Calculated properties

Formula; Space group; Theory; Nearest neighbours (Rh–B) [Å]; Nearest neighbours (Pt–B) [Å]
RhPt5B3; C2/m; r2SCAN meta-GGA; 2.07; 2.11